InGa3Se6 (indium gallium selenide) (P1, #1) by r2SCAN+rVV10 → density 5.16 g/cm³, energy above competing phases 11 meV/atom, cohesive energy 3.48 eV/atom
H3PbSi (P-3m1, #164) by r2SCAN+rVV10 → net moment 0.0 μB per atom
Hg4PoTe3 (I-42m, #121) by r2SCAN+rVV10 → energy of formation -0.1 eV per atom
Ge2Te (R-3m, #166) by r2SCAN+rVV10 → volume 26 Å³ per atom
MnCr2VTe6 (R-3) by r2SCAN meta-GGA → calculated band gap 0.0 eV
CsFMoO3 (I-42m, #121), (101) surface by r2SCAN+rVV10 → surface energy 0.4 J/m²
Re4Tc4OsGe (rhenium technetium osmium germanide) (Amm2, #38) by r2SCAN meta-GGA → net moment 0.0 μB per atom
AuO2PSr3 (P3, #143) by r2SCAN meta-GGA → volume 21 Å³ per atom